DFT results

| Formula | Symmetry | Method | Remark | Alloy formation enthalpy from the I4̄m2 parent compounds Ge₂CO₂ and Si₂CO₂ [meV per atom] |
|---|---|---|---|---|
| SiGe3C2O4 | C2 | rSCAN | doubtful: it includes the strain energy of another functional's geometry | -2.380 |
| Si3GeC2O4 | C2 | rSCAN | doubtful: it includes the strain energy of another functional's geometry | -1.149 |